DFT results

With r²SCAN, we obtain for SrCuGa3 (space group Cmcm) a field gradient Vzz (Sr) of 3.03 ×10²¹ V/m², a field gradient's asymmetry (Sr) of 0.02, a quadrupole coupling size (Sr) of 22.3 MHz, a highest NQR line (Sr) of 3.72 MHz, a field gradient Vzz (Cu) of -1.22 ×10²¹ V/m² and a field gradient's asymmetry (Cu) of 0.84.

With r2SCAN+rVV10, we obtain for Ir-193 Mossbauer data on TlIrH2Cl8 (space group P-1) an isomer shift against Ir metal (Ir) of -1.67 mm/s.